Simulation summary

DFT-LDA predicts that TlSe-type InGaTe2 (I4/mcm) (pressure: 2 GPa) (remark: without LO-TO splitting) has a maximum zone-center phonon frequency (no LO-TO splitting) of 225 1/cm.
GGA-PBEsol predicts that Ta2NbW3 (Cmmm) (remark: without LO-TO splitting) has a maximum zone-center phonon frequency (no LO-TO splitting) of 222 1/cm.
GGA-PBEsol predicts that CrW2CN2 (C2) (pressure: 5 GPa) (remark: without LO-TO splitting) has a maximum zone-center phonon frequency (no LO-TO splitting) of 743 1/cm.
HISS predicts that BaSrTe2O6 (R-3) (remark: without LO-TO splitting) has a maximum zone-center phonon frequency (no LO-TO splitting) of 790 1/cm.